Computed values

In2NAs (P3m1)
functional: DFT (LDA)
remark: doubtful: it includes the strain energy of another functional's geometry
heat of formation: 0.03 eV per atom